Ba₃Pt₂ (R3̄m) was studied in r²SCAN+rVV10, where its σ_abs/V for a small spherical nanoparticle in water at λ = 400–700 nm equals 17 μm²/μm³ and its σ_abs/V for a small spherical nanoparticle in water at λ = 700–1350 nm equals 15 μm²/μm³.

Within r²SCAN, Hf4Ru3Cu (Pmmm) is found to have a σ_abs/V for a small spherical nanoparticle in water at λ = 400–700 nm of 13 μm²/μm³ and a σ_abs/V for a small spherical nanoparticle in water at λ = 700–1350 nm of 4.2 μm²/μm³.

Ti₃Au₂Ga (P4/mmm) was studied in r²SCAN, where its σ_abs/V for a small spherical nanoparticle in water at λ = 400–700 nm equals 17 μm²/μm³ and its σ_abs/V for a small spherical nanoparticle in water at λ = 700–1350 nm equals 6.5 μm²/μm³.

CaLaNi₆Pd₂B₂ (P6/mmm) was studied in r²SCAN, where its σ_abs/V for a small spherical nanoparticle in water at λ = 400–700 nm equals 16 μm²/μm³ and its σ_abs/V for a small spherical nanoparticle in water at λ = 700–1350 nm equals 6.1 μm²/μm³.

Within r²SCAN, CaLa₃Au₄ (I4/mmm) is found to have a σ_abs/V for a small spherical nanoparticle in water at λ = 400–700 nm of 35 μm²/μm³ and a σ_abs/V for a small spherical nanoparticle in water at λ = 700–1350 nm of 7.1 μm²/μm³.

YNi2As2 (I4/mmm) was studied in r²SCAN, where its σ_abs/V for a small spherical nanoparticle in water at λ = 400–700 nm equals 19 μm²/μm³ and its σ_abs/V for a small spherical nanoparticle in water at λ = 700–1350 nm equals 5.8 μm²/μm³.

Within r²SCAN, LaSi₁₀ (P6₃/mmc) is found to have a σ_abs/V for a small spherical nanoparticle in water at λ = 400–700 nm of 8.1 μm²/μm³ and a σ_abs/V for a small spherical nanoparticle in water at λ = 700–1350 nm of 3.0 μm²/μm³.

Sr₂Cu₄Al₅ (Fmmm) was studied in r²SCAN, where its σ_abs/V for a small spherical nanoparticle in water at λ = 400–700 nm equals 18 μm²/μm³ and its σ_abs/V for a small spherical nanoparticle in water at λ = 700–1350 nm equals 5.4 μm²/μm³.

Sr₂RhGa (R3m) was studied in r²SCAN+rVV10, where its σ_abs/V for a small spherical nanoparticle in water at λ = 400–700 nm equals 31 μm²/μm³ and its σ_abs/V for a small spherical nanoparticle in water at λ = 700–1350 nm equals 11 μm²/μm³.

Sr₂Cu₂Ag (Immm) was studied in r²SCAN, where its σ_abs/V for a small spherical nanoparticle in water at λ = 400–700 nm equals 33 μm²/μm³ and its σ_abs/V for a small spherical nanoparticle in water at λ = 700–1350 nm equals 6.5 μm²/μm³.

Y₂CoRhAl₄ (Amm2) was studied in r²SCAN, where its σ_abs/V for a small spherical nanoparticle in water at λ = 400–700 nm equals 17 μm²/μm³ and its σ_abs/V for a small spherical nanoparticle in water at λ = 700–1350 nm equals 6.1 μm²/μm³.

CrNiIr2 (I4/mmm) was studied in r²SCAN, where its σ_abs/V for a small spherical nanoparticle in water at λ = 400–700 nm equals 8.2 μm²/μm³ and its σ_abs/V for a small spherical nanoparticle in water at λ = 700–1350 nm equals 3.1 μm²/μm³.

Y2CuAg (Amm2) was studied in r²SCAN, where its σ_abs/V for a small spherical nanoparticle in water at λ = 400–700 nm equals 30 μm²/μm³ and its σ_abs/V for a small spherical nanoparticle in water at λ = 700–1350 nm equals 5.7 μm²/μm³.

Ti₃CoAl₂C (Fd3̄m) was studied in r²SCAN, where its σ_abs/V for a small spherical nanoparticle in water at λ = 400–700 nm equals 15 μm²/μm³ and its σ_abs/V for a small spherical nanoparticle in water at λ = 700–1350 nm equals 5.1 μm²/μm³.

Within r²SCAN, Pd₄AgAu (Cmmm) is found to have a σ_abs/V for a small spherical nanoparticle in water at λ = 400–700 nm of 19 μm²/μm³ and a σ_abs/V for a small spherical nanoparticle in water at λ = 700–1350 nm of 4.1 μm²/μm³.

Within r²SCAN, Zr₅Fe₃ (P4/mmm) is found to have a σ_abs/V for a small spherical nanoparticle in water at λ = 400–700 nm of 13 μm²/μm³ and a σ_abs/V for a small spherical nanoparticle in water at λ = 700–1350 nm of 4.1 μm²/μm³.

Ca₃ZnGe₃ (C2/m) was studied in r²SCAN, where its σ_abs/V for a small spherical nanoparticle in water at λ = 400–700 nm equals 9.7 μm²/μm³ and its σ_abs/V for a small spherical nanoparticle in water at λ = 700–1350 nm equals 4.4 μm²/μm³.

Within r²SCAN, Ni₄Cu₂Si₇ (C2/m) is found to have a σ_abs/V for a small spherical nanoparticle in water at λ = 400–700 nm of 13 μm²/μm³ and a σ_abs/V for a small spherical nanoparticle in water at λ = 700–1350 nm of 5.7 μm²/μm³.

Within r²SCAN, LaZnAl (Imma) is found to have a σ_abs/V for a small spherical nanoparticle in water at λ = 400–700 nm of 13 μm²/μm³ and a σ_abs/V for a small spherical nanoparticle in water at λ = 700–1350 nm of 3.9 μm²/μm³.

D019 TiCo₃ was studied in r²SCAN, where its σ_abs/V for a small spherical nanoparticle in water at λ = 400–700 nm equals 8.1 μm²/μm³ and its σ_abs/V for a small spherical nanoparticle in water at λ = 700–1350 nm equals 3.8 μm²/μm³.

Within r²SCAN+rVV10, AuBi₂ (Fm3̄m) is found to have a σ_abs/V for a small spherical nanoparticle in water at λ = 400–700 nm of 13 μm²/μm³ and a σ_abs/V for a small spherical nanoparticle in water at λ = 700–1350 nm of 5.3 μm²/μm³.

ZnGa₂ (I4/mmm) was studied in r²SCAN, where its σ_abs/V for a small spherical nanoparticle in water at λ = 400–700 nm equals 2.2 μm²/μm³ and its σ_abs/V for a small spherical nanoparticle in water at λ = 700–1350 nm equals 0.65 μm²/μm³.

Ba₂CuAu₃Bi₄ (P4̄m2) was studied in r²SCAN+rVV10, where its σ_abs/V for a small spherical nanoparticle in water at λ = 400–700 nm equals 16 μm²/μm³ and its σ_abs/V for a small spherical nanoparticle in water at λ = 700–1350 nm equals 6.4 μm²/μm³.

Ag₇As (Fm3̄m) was studied in r²SCAN, where its σ_abs/V for a small spherical nanoparticle in water at λ = 400–700 nm equals 23 μm²/μm³ and its σ_abs/V for a small spherical nanoparticle in water at λ = 700–1350 nm equals 2.8 μm²/μm³.

Within r²SCAN, La₃Ag₃In₈ (Immm) is found to have a σ_abs/V for a small spherical nanoparticle in water at λ = 400–700 nm of 13 μm²/μm³ and a σ_abs/V for a small spherical nanoparticle in water at λ = 700–1350 nm of 3.6 μm²/μm³.

Ni₂PtAu (P4/nmm) was studied in r²SCAN, where its σ_abs/V for a small spherical nanoparticle in water at λ = 400–700 nm equals 17 μm²/μm³ and its σ_abs/V for a small spherical nanoparticle in water at λ = 700–1350 nm equals 3.4 μm²/μm³.

Within r²SCAN, SrHfTaIr₂ (I4̄m2) is found to have a σ_abs/V for a small spherical nanoparticle in water at λ = 400–700 nm of 15 μm²/μm³ and a σ_abs/V for a small spherical nanoparticle in water at λ = 700–1350 nm of 7.9 μm²/μm³.

CaMnCoC₂ (I4̄m2) was studied in r²SCAN, where its σ_abs/V for a small spherical nanoparticle in water at λ = 400–700 nm equals 19 μm²/μm³ and its σ_abs/V for a small spherical nanoparticle in water at λ = 700–1350 nm equals 7.9 μm²/μm³.

NbV₃Mo₄ (P4/mmm) was studied in r²SCAN, where its σ_abs/V for a small spherical nanoparticle in water at λ = 400–700 nm equals 10 μm²/μm³ and its σ_abs/V for a small spherical nanoparticle in water at λ = 700–1350 nm equals 3.9 μm²/μm³.

Within r²SCAN, Sc₈PSe₃S₄ (R3̄m) is found to have a σ_abs/V for a small spherical nanoparticle in water at λ = 400–700 nm of 31 μm²/μm³ and a σ_abs/V for a small spherical nanoparticle in water at λ = 700–1350 nm of 11 μm²/μm³.

Within r²SCAN, Ba₂BiZnO₅ (Cmc2₁) is found to have a σ_abs/V for a small spherical nanoparticle in water at λ = 400–700 nm of 4.1 μm²/μm³ and a σ_abs/V for a small spherical nanoparticle in water at λ = 700–1350 nm of 0.98 μm²/μm³.

Within r²SCAN, L21 SmAu₂In is found to have a σ_abs/V for a small spherical nanoparticle in water at λ = 400–700 nm of 27 μm²/μm³ and a σ_abs/V for a small spherical nanoparticle in water at λ = 700–1350 nm of 3.0 μm²/μm³.